We ran rMS-RPBEl on W₂GaC in #160 (-1.2% biaxial strain in the (0001) plane) and found that its DOS near EF (about ±0.2 eV) is 0.612 states/eV per atom, its mean magnitude of the group velocity on the Fermi surface is 4.056 10⁵ m/s, its total energy per atom referenced to zero strain is 1.837 meV atom⁻¹ and its mean in-plane stress (negative in compression) is -1.364 GPa.